DFT results

Calculations on CaInSn in P63/mmc with DFT (PBEsol) (remark: doubtful) yield a DOS near E_F (about ±0.2 eV) of 0.345 states/eV per atom.
Calculations on IrRb₄S₄ in C2/m, monoclinic with vdW-DF-cx (remark: not the ground state) yield a total magnetic moment per atom of 0.30 μB per atom.
With DFT (r2SCAN), we obtain for MnAl2GeO6 in R3 a c44 of 96.06 GPa, a maximum atom-resolved spin moment of 4.256 Bohr magnetons, a ν_H of 0.283, an aggregate compressional wave velocity V_P of 8.678 km/s, an isotropic aggregate V_S of 4.771 km/s and a Debye temperature Θ_D from the average sound velocity of 752.0 K.
Calculations on Fe4CoSn2 in R-3m (at 12 GPa) with DFT (r2SCAN) yield a DOS near E_F (about ±0.2 eV) of 0.467 states/eV per atom, a spin polarization ratio near the Fermi energy of -30.84 % and a maximum atom-resolved spin moment of 2.757 Bohr magnetons.